Simulation summary

bare W(110), N atom (bonded to 2 C and Si) of intact adsorbed SiH3(NiPr2), coverage 0.88 per nm² by RPBE ΔSCF on r2SCAN+rVV10 geometries (remark: its lab check passed, but had no case like this; partly dissociated, with a bond stretched by over 18%; at best metastable, as a reacted form is lower) → core-level N 1s binding energy (from the Fermi level, calibrated to one measured line) 398.06 eV